Ba1 Cu1 Ge2 in R-3m; TM (remark: doubtful: it includes the strain energy of another functional's geometry); formation enthalpy -0.4 eV per atom
GaAlB2As4 in Imm2; PBEsol; formation enthalpy 0.0 eV per atom
As2 Co1 W1 in P6_3/mmc; RPA@r2SCAN; formation enthalpy -0.1 eV per atom
As1 Ni5 Ti1 in P4/mmm; optPBE-vdW (remark: doubtful: it includes the strain energy of another functional's geometry); formation enthalpy -0.3 eV per atom
MnSiAl2 in I4/mmm; RPA@PBEsol (remark: doubtful: it includes the strain energy of another functional's geometry); formation enthalpy -0.1 eV per atom
Cr1 N4 Ti4 in I4/m; HSE06 (remark: doubtful); formation enthalpy -1.5 eV per atom
La2RhCd4Ge2 in I4/mmm; r2SCAN; formation enthalpy -0.5 eV per atom
Ca2 In1 La1 S4 in Imma, Imma order with 46% unlike pairs; r2SCAN; formation enthalpy -2.0 eV per atom
C3 Ta2 Ti1 V1 in R3m; PBEsol; formation enthalpy -0.7 eV per atom
Co1 Mo1 W1 in Imm2; vdW-DF-cx (remark: doubtful: it includes the strain energy of another functional's geometry); formation enthalpy 0.3 eV per atom
Te2 Tl1 Tm1 in R-3m; MACE-MPA-0 (machine-learned potential) (remark: not the ground state); formation enthalpy -1.1 eV per atom
Ca1 Mg1 O4 in P-1, P-1 order with 58% unlike pairs; PBEsol; formation enthalpy -1.9 eV per atom
Ba6ZnAu in I4/mmm; PBEsol; formation enthalpy -0.2 eV per atom
Hf1 Mn2 S8 Zr2 in C2/m; OFR2 (remark: doubtful: it includes the strain energy of another functional's geometry); formation enthalpy -1.4 eV per atom
Cl2 La2 Sn1 in R-3m; r2SCAN+D3(BJ); formation enthalpy -1.9 eV per atom
TiNb11 in Immm; MACE-MPA-0 (machine-learned potential); formation enthalpy 0.0 eV per atom